Calculations on the Mn_B defect in c-BN (charge -1, spin 5/2, about Td symmetry, nucleus: B with 4 N at 1.56 to 1.57 Å, 3.61 Å from the atom with the most spin, mean of 6 alike) with r2SCAN on HSE06 geometries yield a quadrupole coupling eQVzz/h of ¹¹B of -0.18 MHz and a net spin on the atom (in its Voronoi cell) of 0.001 electrons.